{"compound": "MgAgAs-type ErPtSb(311)", "system": "terminated by Pt over Sb, from the bulk band edges", "method": "HSE06", "remark": "4f levels left out", "ionization potential [eV]": 4.45}
{"compound": "Bi2InS4Cl(10-1)", "space_group": "C2/m, #12", "system": "terminated by S over S and Bi, from the bulk band edges", "method": "HSE06", "ionization potential [eV]": 7.10}
{"compound": "open-framework silicon (Si24)", "system": "(010) face, terminated by Si over Si and Si, from the bulk band edges", "experiment": "Si (Fd-3m): ionisation energy 5.1 eV (photoemission threshold)", "method": "r2SCAN", "ionization potential [eV]": 4.95}
{"compound": "Cu2Al2TeSe3(110)", "space_group": "C2, #5", "system": "terminated by Cu over Se, from the bulk band edges", "method": "HSE06", "ionization potential [eV]": 5.73}
{"compound": "CaLa2MoO6(001)", "space_group": "P21/c, #14", "system": "terminated by O over 2 La, from the bulk band edges", "method": "r2SCAN+U", "ionization potential [eV]": 2.70}
{"compound": "Y2TiVO6(010)", "space_group": "P21/c, #14", "system": "terminated by O over O and Y, from the bulk band edges", "method": "r2SCAN+U", "ionization potential [eV]": 3.72}
{"compound": "rock-salt CaO", "space_group": "Fm-3m", "system": "(110) surface, ending in CaO over CaO, from the bulk band edges", "method": "HSE06", "ionization potential [eV]": 5.01}
{"compound": "K3Os(SO2)(CN)4·H2O(001)", "space_group": "P-1, #2", "system": "terminated by H (out of NH) over H, O, 2 K, 2 N, O, 2 C, N (out of NH) and S, from the bulk band edges", "method": "HSE06", "ionization potential [eV]": 5.44}
{"compound": "Ba2ScGaO5(121)", "space_group": "Imma, #74", "system": "terminated by O over 2 Ba, from the bulk band edges", "method": "r2SCAN", "ionization potential [eV]": 4.16}
{"compound": "Sr2AlGeP(10-1)", "space_group": "P21/m, #11", "system": "terminated by Ge over Sr, from the bulk band edges", "method": "r2SCAN+rVV10", "ionization potential [eV]": 3.14}
{"compound": "BaCu4S3(010)", "space_group": "Cmcm, #63", "system": "terminated by Ba over 2 S, from the bulk band edges", "method": "HSE06", "ionization potential [eV]": 3.07}
{"compound": "CuAlTeSe(011)", "space_group": "I212121, #24", "system": "terminated by Cu over Se, from the bulk band edges", "method": "r2SCAN", "ionization potential [eV]": 5.10}